Computed values

| Formula | Case | Method | Result |
|---|---|---|---|
| surface obtained by adding 1.2 F atoms per nm² to bare Al(111) | recoil ejection of AlF from the surface, single 2.57 eV recoil event, entire AlF fragment knocked perpendicularly away from the surface, initially held by 6 Al–Al bonds with its Al atom 1.69 Å lower than the highest atom, lateral cell area 0.83 nm², 0 K | r2SCAN molecular dynamics | Δr_max of the slab atoms as the ejected AlF comes clear 0.19 Å |
| originally bare β-Si₃N₄(101̄0) where 2 N were replaced by 3 O at 6.0 per nm² | recoil ejection of SiO from the surface, collective kick of the SiO unit (shared ligands in) along the surface normal, outward, 3 Si–O and 1 O–Si bonds to the surface, Si at −2.42 Å relative to the highest atom, 1.32 nm² cell, 0 K, one 29.02 eV trajectory | r2SCAN molecular dynamics | Δr_max of the slab atoms as the ejected SiO comes clear 0.84 Å |
| (100) surface of TiN, initially bare, with 11.2 hydrogen atoms added per square nanometer | recoil ejection of TiH from the surface, TiH given 8.857 eV along the outward surface normal as one unit, bound to the surface by 4 Ti-N and 1 Ti-H bonds, Ti 2.67 Å beneath the top atom, 0.71 nm² cell, T = 0 K, one MD run | r2SCAN molecular dynamics | Δr_max of the slab atoms as the ejected TiH comes clear 0.72 Å |
| surface obtained by adding 7.2 Cl atoms per nm² to bare Mo(110) | recoil ejection of MoCl from the surface, whole MoCl group kicked away from the surface along its normal, ligands shared with neighbours included, 10 Mo-Mo, 1 Mo-Cl and 2 Cl-Mo surface bonds, Mo 1.90 Å below the topmost atom, 0.84 nm² slab cell at 0 K, single trajectory, 10.42 eV recoil | r2SCAN molecular dynamics | Δr_max of the slab atoms as the ejected MoCl comes clear 0.48 Å |